First-principles data

formula; case; functional; computed E_gap [eV]
TiTe₂; 2D form; HSEsol; 0.71